Formula  Space group  Theory  Magnitude of the Ge quadrupole coupling constant [MHz]  Position of the highest-frequency peak in the germanium NQR spectrum [MHz]
Cs2GeW3O12  C2  r²SCAN  6.67  1.11